Computed values

Crystal, Method, Remark, Free energy of adsorption with harmonic vibrational contributions at 200 °C and 10 Pa [eV], Free energy of adsorption with harmonic vibrational contributions at 300 °C and 10 Pa [eV], Free energy of adsorption with harmonic vibrational contributions at 400 °C and 10 Pa [eV]
CHCCCH on Rh(100), optB88-vdW//rev-vdW-DF2, the same calculation in rev-vdW-DF2 missed its lab check on binding energies, -3.41, -3.12, -2.84
Al(N(CH3)2)2Cp adsorbed on Al-terminated Ni2Al3(10-11), rev-vdW-DF2, "this method missed its lab check on binding energies; an adsorbate's ring lies on the surface, and has nearly left its metal", -1.59, -1.22, -0.85